DFT results

optB88-vdW//rev-vdW-DF2 gives the bond scission of adsorbed CH<sub>3</sub>NH that gives CH<sub>2</sub>NH* and H* on ruthenium (0001) (remark: not checked against measurements) a reaction energy E<sub>rxn</sub>, non-interacting separate adsorbates of -0.16 eV.